1. amorphous In-Zn oxide (In:Zn = 2:1), In atom (bonded to 5 O; 2.75 Å from the defect) at two interstitial H from a split H2 (charge 0; as one H on metal and a hydroxyl; the metals nearest to either H are Zn at 1.6 Å, Zn at 2.4 Å, In at 2.5 Å, Zn at 2.6 Å and In at 2.7 Å): r2SCAN meta-GGA (remark: such values missed their lab check, which had only other elements; a learned potential made the glass; the sign means little, as η is near 1) quadrupole coupling C_Q of ¹¹⁵In 225 MHz, field-gradient asymmetry η 0.90